DFT results

[rigid-ion Morse (force field)] layered perovskite Sr2TiO4, (110)-plane biaxial strain: +1%: energy relative to the unstrained cell = 2.189 meV/atom, mean in-plane stress, positive in tension = 2.486 GPa
[optB86b-vdW] zinc blende BeS: energy relative to the wurtzite structure = -7.65 meV/atom
[GFN1-xTB (tight binding)] Ge3C (R3m) (remark: without LO-TO splitting): highest zone-center phonon = 509 cm-1
[DFT-PBEsol] Li2MgBr2Cl2 (Cmmm): shear modulus (Hill average) = 13.66 GPa, Young's modulus (Hill average) = 34.73 GPa, highest zone-centre vibration of the computed cell = 352.9 cm⁻¹, energy of mixing from Li2MgBr4 and Li2MgCl4 in the Cmmm structure = 9.177 meV/atom, Poisson's ratio (Hill average) = 0.271, longitudinal speed of sound in a polycrystal = 3.774 km/s
[HSE06+D3(BJ)] Ta3S2 (I4/mmm) (remark: doubtful: this method may have relaxed the cell to another structure than the given one): density of states within about 0.2 eV of the Fermi level = 0.354 states/eV per atom
[hybrid DFT (HSE06)] Rh2ZnB2 (I4/mmm): bulk modulus = 210 GPa
[DFT-PBEsol] AlB2N3 (Imm2), (010)-plane biaxial strain: -1%: energy relative to the unstrained cell = 3.155 meV/atom, mean in-plane stress, positive in tension = -6.906 GPa
[hybrid DFT (HSE06)] ZnCdTe2 (Pmc21): calculated band gap = 1.8 eV
[DFT-PBEsol] ordered Ga1.75Al0.25NP (P3m1) (remark: without LO-TO splitting): highest zone-center phonon = 623 cm-1
[DFT-PBEsol] ordered In0.5Ga0.5As0.5Sb0.5 (P21/m) (remark: without LO-TO splitting): highest zone-center phonon = 200 cm-1
[HSEsol] ordered Cs0.5Rb0.5KAuBi (Pm): calculated band gap = 1.1 eV
[DFT (r2SCAN)] ordered GaP0.25As0.75 (P-43m) (remark: without LO-TO splitting): highest zone-center phonon = 343 cm-1